| Crystal | Space group | System | Theory | Remark | Result |
|---|---|---|---|---|---|
| trirutile Ta2VO6 | - | +3% biaxial strain in the (001) plane | WC | not the ground state; doubtful: the gap is so narrow that the bands may be crossed or inverted | calculated bandgap 0.1 eV |
| Mo3Co2Cu3 | #155 | on the lattice of Mo3Ir2Cu3 | DFT (PBEsol) | - | total magnetic moment per atom 0.1 Bohr magnetons per atom |
| Sr2MnF6 | #64 | - | DFT (PBEsol) | - | D_calc 4.230 g/cm³; average nearest-neighbor distance 2.238 Å; lattice parameter along the a axis 16.83 Å; cell length b 5.667 Å; lattice parameter c 5.666 Å; average Mn-site bond length (4 nearest neighbors) 2.059 Å |
| HfTa2NbC3 | #160 | - | PBEsol+DMFT | - | long-time d-shell moment in the paramagnet (maximum over sites) 0.093 μB; largest equal-time local magnetic moment of any d shell 1.678 μB; m*/m_band 1.022 |
| Cd5HgS5Te | P3m1 | - | Stillinger-Weber (force field) | - | incompressibility 60 GPa |
| C4H10Se | #4 | at 4 GPa | optB88-vdW | - | electron effective mass m* 1.01 mₑ |
| C10H6As4O4 | #69 | - | r²SCAN+D3(BJ) | - | electronic density of states near the Fermi level (within about 0.4 eV) 0.052 states/eV per atom |
| YCoZn4 | #216 | at 5 GPa | DFT (r2SCAN) | - | directionally averaged hole effective mass (harmonic mean) 0.213 mₑ |
| CuHg2GaSe3S | #8 | - | PET-OMat-S (machine-learned potential) | - | incompressibility 51 GPa |
| Nb2O5 | C2/m | +1.12% shear strain between [100] and [010] | hybrid DFT (HSE06) | - | average nearest-neighbor distance 1.843 Å; shortest Nb nearest-neighbour distance 1.805 Å; d_max from Nb to its first coordination shell 2.121 Å |
| CrAl8 | I4/mmm | - | hybrid DFT (HSE06) | - | electronic density of states near the Fermi level (within about 0.2 eV) 0.379 states/eV per atom; spin polarization near the Fermi level 9.29 %; largest on-site spin moment 3.765 μB |
| In5Te6 | #12 | -1.5% biaxial strain in the (010) plane | v2-sregTM | - | calculated bandgap 0.0 eV |
| C3H6O | P21/c | - | DFT (LDA) | doubtful: it includes the strain energy of another functional's geometry | ΔEf -0.4 eV per atom |
| BaPtO3 | P6322 | - | M06-HF | - | calculated minimum vertical band gap 10.50 eV |
| SrNi3B | Imma | - | MACE-MPA-0 (machine-learned potential) | - | Voigt–Reuss–Hill shear modulus 43.99 GPa; Young's modulus (Voigt–Reuss–Hill average) 114.1 GPa; νH 0.297; polycrystalline longitudinal elastic wave velocity vl 5.031 km/s; polycrystalline transverse sound velocity 2.704 km/s; Debye temperature derived from elastic moduli 363.2 K |
| Cs2Rb2NiPdSe4 | #25 | - | BLYP | doubtful: it includes the strain energy of another functional's geometry | ΔEf -0.9 eV per atom |